Compound & Space group & Case & Theory & Remark & Result & experimental value \\
\hline
corundum-type V2O3 & R-3c, No. 167 & (10-10) biaxial strain, ε = -3.6% & OFR2 & - & density of states within about 0.2 eV of the Fermi energy 0.466 states/eV per atom; electron spin polarization in an energy window around EF 77.58 %; highest spin magnetic moment among all atomic sites 1.861 Bohr magnetons & unstrained V2O3 (R-3c): ordered moment 1.2 μB (for V) \\
trigonal Mg3 Se1 Te5 Zn3 & P3m1, No. 156 & - & HSE06 & - & computed minimum direct band gap 1.603 eV & - \\
tetragonal As1 Ga1 Ti1 & P4/nmm, No. 129 & - & mBEEF & - & computed electronic band gap 0.00 eV & - \\
hexagonal Ir1 Pb1 & P6_3/mmc, No. 194 & - & AM05 & - & density of states within about 0.4 eV of the Fermi energy 0.590 states/eV per atom & - \\
tetragonal Mn2 Nb1 Ti1 & P4/mmm, No. 123 & - & r²SCAN+rVV10 & - & density of states within about 0.2 eV of the Fermi energy 0.547 states/eV per atom; average electron speed at the Fermi level 4.721 10⁵ m/s; electron spin polarization in an energy window around EF -51.43 %; highest spin magnetic moment among all atomic sites 0.784 Bohr magnetons & - \\
rhombohedral H2 Hf1 Se1 & R3m, No. 160 & - & GGA-PBEsol & without LO-TO splitting & maximum zone-center phonon frequency (no LO-TO splitting) 1396 cm-1 & - \\
trigonal ordered AlP0.5As0.5 & P3m1, No. 156 & +1.5% uniaxial deformation along [0001] & DD-r²SCANH & - & computed minimum direct band gap 3.109 eV & - \\
tetragonal Ca1 La2 Mg1 & P4mm, No. 99 & - & HISS & - & density of states within about 0.2 eV of the Fermi energy 1.013 states/eV per atom; average electron speed at the Fermi level 2.908 10⁵ m/s & - \\
tetragonal ordered CdS0.5Se0.5 & I4_1/amd, No. 141 & (001) biaxial strain, ε = +0.75% & CHGNet 0.3.0 (machine-learned potential) & - & E(ε) − E(0) 0.633 meV/atom; average in-plane stress (tensile positive) 0.588 GPa & - \\
tetragonal ordered Cs1.5K0.5S & P-4m2, No. 115 & - & r²SCAN-L & - & average volume per atom 42.1 Å³ per atom & - \\
rhombohedral Cl6 Cs1 La1 Na2 & R3, No. 146 & - & GGA-PBEsol & doubtful: two programs disagree under PBEsol & computed electronic band gap 4.55 eV & - \\
monoclinic Al2 Cu1 W3 & P2/m, No. 10 & - & PET-OMat-S (machine-learned potential) & without LO-TO splitting & maximum zone-center phonon frequency (no LO-TO splitting) 339 cm-1 & - \\
orthorhombic ordered PbS0.75Te0.25 & Cmmm, No. 65 & - & revM06 & - & computed electronic band gap 2.07 eV & - \\
monoclinic Br3 Cl2 In2 Tl3 & Cm, No. 8 & +2.4% biaxial strain parallel to (001), zero out-of-plane strain & r²SCAN & - & lowest Γ-point phonon frequency excluding acoustic modes (imaginary reported as negative) 18.84 cm-1 & - \\
monoclinic Ag3 Al3 Ti2 & Pm, No. 6 & - & LAK & doubtful: it includes the strain energy of another functional's geometry & E_form -0.03 eV atom⁻¹ & - \\
Mn4Fe2Si3Ge3 & Imm2 & - & HSE12 & - & computed electronic band gap 0.00 eV & - \\